We ran r2SCAN on an O atom (bonded to 3 Ga; 3.31 Å from the defect) at an O vacancy holding one H (charge +1; as H on metal; the missing O was bonded to 3 Ga; nearest metals Ga at 1.8 Å, Ga at 2.0 Å, Ga at 2.9 Å, Ga at 3.0 Å and Ga at 3.4 Å) in Ga2O3 (amorphous) (remark: such values missed their lab check; a learned potential made the glass) and found that its NQCC C_Q for ¹⁷O is 5.85 MHz and its EFG asymmetry parameter η is 0.39.

We ran LAK on r²SCAN geometries on an O atom (bonded to 2 In and 2 Ga; 3.88 Å from the defect) at an O vacancy holding two H (charge +2; as one H on metal and a hydroxyl; the missing O was bonded to 2 In, 1 Ga and 1 Zn; nearest metals Ga at 1.7 Å, Zn at 2.0 Å, In at 2.6 Å, In at 2.9 Å and Ga at 3.1 Å) in low-density a-InGaZnO4 model with ρ = 5.53 g·cm⁻³ (remark: such values missed their lab check; a learned potential made the glass) and found that its NQCC C_Q for ¹⁷O is -2.36 MHz.

When an O atom (bonded to 2 Ga and 1 Zn at 1.86 to 1.93 Å) in amorphous indium gallium zinc oxide with an atomic ratio of In:Ga:Zn = 1:3:2 (pristine, quenched model 5) is calculated with r2SCAN (remark: such values missed their lab check; a learned potential made the glass), the NQCC C_Q for ¹⁷O is 4.87 MHz and the EFG asymmetry parameter η is 0.53.

We ran r2SCAN on an O atom (bonded to 3 In and 1 Zn at 2.02 to 2.21 Å) in amorphous indium gallium zinc oxide with an atomic ratio of In:Ga:Zn = 2:1:1 (pristine, quenched model 1) (remark: such values missed their lab check; a learned potential made the glass) and found that its NQCC C_Q for ¹⁷O is 1.98 MHz and its EFG asymmetry parameter η is 0.43.